Computed values

MgSbO₂Cl [P2₁/m, monoclinic]
functional: r2SCAN+rVV10
CB to CB+1 separation ΔE at the CBM k-point: 1.13 eV
minimum splitting between the top two valence bands near the VBM: 0.22 eV
hole effective mass in the lightest direction: 0.67 m₀
largest principal effective mass of holes: 5.35 m₀
magnitude of the exchange splitting of the valence band edge: 0.00 eV
separation ΔE between the top valence band and the next lower band at the hole band edge: 0.60 eV

CdSe [P63mc]
functional: r2SCAN+rVV10
CB to CB+1 separation ΔE at the CBM k-point: 0.91 eV
minimum splitting between the top two valence bands near the VBM: 0.00 eV
hole effective mass in the lightest direction: 1.08 m₀
largest principal effective mass of holes: 1.24 m₀
magnitude of the exchange splitting of the valence band edge: 0.00 eV
separation ΔE between the top valence band and the next lower band at the hole band edge: 0.00 eV
experiment: CdSe (wurtzite, P63mc): hole mass = 0.63 m_e (density-of-states, valence band v1)

CsNbN₂ [Fd3̄m, cubic]
functional: r2SCAN meta-GGA
CB to CB+1 separation ΔE at the CBM k-point: 0.00 eV
minimum splitting between the top two valence bands near the VBM: 0.00 eV
hole effective mass in the lightest direction: 0.57 m₀
largest principal effective mass of holes: 0.57 m₀
magnitude of the exchange splitting of the valence band edge: 0.00 eV
separation ΔE between the top valence band and the next lower band at the hole band edge: 0.87 eV

neodymium oxyselenide [P3̄m1, trigonal]
functional: r2SCAN meta-GGA
CB to CB+1 separation ΔE at the CBM k-point: 2.37 eV
minimum splitting between the top two valence bands near the VBM: 0.00 eV
hole effective mass in the lightest direction: 0.64 m₀
largest principal effective mass of holes: 3.16 m₀
magnitude of the exchange splitting of the valence band edge: 0.00 eV
separation ΔE between the top valence band and the next lower band at the hole band edge: 0.00 eV

zinc-blende BeSe [F-43m]
functional: r2SCAN+rVV10
CB to CB+1 separation ΔE at the CBM k-point: 1.58 eV
minimum splitting between the top two valence bands near the VBM: 0.00 eV
hole effective mass in the lightest direction: 0.55 m₀
largest principal effective mass of holes: 0.55 m₀
magnitude of the exchange splitting of the valence band edge: 0.00 eV
separation ΔE between the top valence band and the next lower band at the hole band edge: 0.00 eV

2H-AuAlO₂
functional: r2SCAN meta-GGA
CB to CB+1 separation ΔE at the CBM k-point: 1.74 eV
minimum splitting between the top two valence bands near the VBM: 0.00 eV
hole effective mass in the lightest direction: 0.72 m₀
largest principal effective mass of holes: 3.39 m₀
magnitude of the exchange splitting of the valence band edge: 0.00 eV
separation ΔE between the top valence band and the next lower band at the hole band edge: 0.21 eV

ordered Ga₁.₅Al₀.₅O₃ [R3̄, rhombohedral]
functional: r2SCAN+rVV10
CB to CB+1 separation ΔE at the CBM k-point: 2.76 eV
minimum splitting between the top two valence bands near the VBM: 0.02 eV
hole effective mass in the lightest direction: 2.29 m₀
largest principal effective mass of holes: 2.29 m₀
magnitude of the exchange splitting of the valence band edge: 0.00 eV
separation ΔE between the top valence band and the next lower band at the hole band edge: 0.20 eV

SrGaAsO [P6₃mc, hexagonal]
functional: r2SCAN meta-GGA
CB to CB+1 separation ΔE at the CBM k-point: 0.09 eV
minimum splitting between the top two valence bands near the VBM: 0.00 eV
hole effective mass in the lightest direction: 0.39 m₀
largest principal effective mass of holes: 3.28 m₀
magnitude of the exchange splitting of the valence band edge: 0.00 eV
separation ΔE between the top valence band and the next lower band at the hole band edge: 0.00 eV

Pb2CoWO6 [C2/m]
functional: r2SCAN+rVV10
CB to CB+1 separation ΔE at the CBM k-point: 0.74 eV
minimum splitting between the top two valence bands near the VBM: 0.05 eV
hole effective mass in the lightest direction: 3.02 m₀
largest principal effective mass of holes: 45.73 m₀
magnitude of the exchange splitting of the valence band edge: 0.00 eV
separation ΔE between the top valence band and the next lower band at the hole band edge: 0.24 eV

SrCaTbBiO₆ [P2₁, monoclinic]
functional: r2SCAN+rVV10
CB to CB+1 separation ΔE at the CBM k-point: 0.19 eV
minimum splitting between the top two valence bands near the VBM: 0.00 eV
hole effective mass in the lightest direction: 4.16 m₀
largest principal effective mass of holes: 7.27 m₀
magnitude of the exchange splitting of the valence band edge: 0.00 eV
separation ΔE between the top valence band and the next lower band at the hole band edge: 0.00 eV

cubic BaSnO3 [Pm-3m]
functional: r2SCAN+rVV10
CB to CB+1 separation ΔE at the CBM k-point: 3.82 eV
minimum splitting between the top two valence bands near the VBM: 0.00 eV
hole effective mass in the lightest direction: 1.92 m₀
largest principal effective mass of holes: 1.92 m₀
magnitude of the exchange splitting of the valence band edge: 0.00 eV
separation ΔE between the top valence band and the next lower band at the hole band edge: 0.00 eV

tribarium silicate [I4/mcm, tetragonal]
functional: r2SCAN+rVV10
CB to CB+1 separation ΔE at the CBM k-point: 0.77 eV
minimum splitting between the top two valence bands near the VBM: 0.00 eV
hole effective mass in the lightest direction: 0.90 m₀
magnitude of the exchange splitting of the valence band edge: 0.00 eV
separation ΔE between the top valence band and the next lower band at the hole band edge: 0.00 eV